Simulation summary

formula	symmetry	system	method	remark	result	experimental value
Ga5P3As2	R3m	+2.4% (0001) biaxial strain, out-of-plane dimension fixed	GGA-PBE	-	directionally averaged hole effective mass (harmonic mean) 0.100 m_e; strain energy 13.19 meV/atom; mean in-plane normal stress in the tension-positive convention 3.784 GPa	-
Ru3RhCo2Al6	Cmmm	-	r2SCAN+rVV10	doubtful: it includes the strain energy of another functional's geometry	ΔEf -0.8 eV/atom	-
Ti3Nb3C4	P-3m1	at 5 GPa	GGA-PBEsol	-	average volume per atom 12 Å3/atom	-
MoNbN2	R-3m	-	PET-OMAD-S (machine-learned potential)	doubtful: it relaxed to a cell whose proportions differ from the given one's by over 8%	ΔEf -0.7 eV/atom	-
WSeTe	P3m1	-	PBE+D3(BJ)	-	calculated minimum direct energy gap 0.660 eV	-
VSeO4	P21/c	ferromagnetic	AM05+U	-	total magnetic moment per atom 0.2 Bohr magnetons per atom	-
NaYIr5Ag5	Cmm2	-	GGA-PBEsol	-	longest center-to-vertex distance in the Na coordination polyhedron 2.934 Å	-
BiSbS3	-	two-dimensional (2D) nanosheet, in-plane strain: -0.8%, biaxial	r²SCAN	doubtful	electron affinity 5.2 eV	-
Ge2BiSbTe5	P1	P1 site ordering, fraction of unlike pairs = 33%	GGA-PBEsol	doubtful: the cells may differ in a second way, such as a distortion that only some of them made, so their differences needn't come from the stated change	energy per atom referenced to the Cm atomic arrangement -2.369 meV/atom	-
Ba2PbSnO6	P4/mmm	-	DFT-LDA	doubtful	electronic density of states near the Fermi level (within about 0.2 eV) 0.241 states/eV per atom	-
InGa5As6	P3m1	-	GGA-PBEsol	-	average volume per atom 24 Å3/atom	-
Ta5MoC6	Cmmm	-	GGA-PBE	-	calculated band-gap energy 0.0 eV	-
LiC	Immm	-	GGA-PBEsol	-	lowest Γ-point phonon frequency excluding acoustic modes (imaginary reported as negative) 290.5 1/cm; one-third of the trace of the high-frequency dielectric tensor 3.430; directionally averaged long-wavelength refractive index 1.852	-
Zn4SnSeTe4	P4mm	-	PET-MAD-S 1.6 (machine-learned potential)	-	average volume per atom 28 Å3/atom	-
HfGe3O8	Amm2	-	SevenNet-l3i5 (machine-learned potential)	-	average volume per atom 11 Å3/atom	-
TaSbS5	I4mm	-	SevenNet-0 (machine-learned potential)	-	average volume per atom 35 Å3/atom	-
B11 TiCu	-	-	rev-vdW-DF2	-	electronic density of states near the Fermi level (within about 0.2 eV) 0.618 states/eV per atom; average band velocity magnitude at EF 3.718 10⁵ m/s	-
Mg2CuV2O8	P21/c	-	PBE+U	-	average volume per atom 12 Å3/atom	-
HfZr2SiO8	C2/m	-	SevenNet-0+D3(BJ) (machine-learned potential)	-	G_Hill 88.24 GPa; isotropic Young's modulus in the Voigt–Reuss–Hill (VRH) scheme 231.5 GPa; Poisson's ratio (Hill) 0.312; vL (polycrystal) 7.229 km s⁻¹; vt (polycrystal) 3.781 km s⁻¹; Debye temperature from elastic wave velocities 556.4 K	-
ScCoTe	P-43m	-	GGA-PBEsol	doubtful	electronic density of states near the Fermi level (within about 0.4 eV) 0.610 states/eV per atom	-
NiAl2	C2/m	under biaxial strain of -1.5% in the (001) plane	GGA-PBEsol	-	longest center-to-vertex distance in the Ni coordination polyhedron 2.815 Å; strain along the (001) plane normal 1.334 %	-
Hg4GaVO8	F222	-	vdW-DF-C09	doubtful: the differences between the cells may be largely numerical noise or rounding	directionally averaged hole effective mass (harmonic mean) 2.526 m_e	-
ScTaO4	Cmmm	-	optB88-vdW	-	calculated minimum direct energy gap 2.432 eV	-
Mn3FeNi12	P4/mmm	-	SevenNet-l3i5 (machine-learned potential)	-	ΔEf -0.1 eV/atom	-
SiGe	Pm	-	GGA-PBEsol	-	lowest Γ-point phonon frequency excluding acoustic modes (imaginary reported as negative) 62.53 1/cm	-
CoNi3Cu2Sn2	Pm	-	MACE-MPA-0 (machine-learned potential)	-	bulk modulus K 146 GPa	-
Heusler Rh2MnSn	Fm-3m	-	TPSS	-	ΔEf -0.5 eV/atom	-
MoRh	R-3m	+2% biaxial strain in the (0001) plane	GGA-PBEsol	-	lowest Γ-point phonon frequency excluding acoustic modes (imaginary reported as negative) 106.3 1/cm	-
ZrGeSi4O12	C2	-	MACE-MPA-0+D3(BJ) (machine-learned potential)	-	ΔEf -2.8 eV/atom	-
Zr6Au2Cu	C2/m	-	EAM (force field)	doubtful: it relaxed to a cell whose proportions differ from the given one's by over 8%	G_Hill 24.08 GPa; isotropic Young's modulus in the Voigt–Reuss–Hill (VRH) scheme 67.56 GPa	-
Li7NbO6	R3	under biaxial strain of +2% in the (10-10) plane	GGA-PBE	doubtful	directionally averaged hole effective mass (harmonic mean) 1.317 m_e	-
rhombohedral NaNbO3	R3c	-	HSE06@PBE	-	calculated band-gap energy 4.6 eV	NaNbO3 (perovskite, Pbcm): band gap = 3.3 eV